Calculations on the V-Rh-Ir compound VRh2Ir [P4/mmm] with PET-OMAD-S (machine-learned potential) yield a compression modulus of 285 GPa.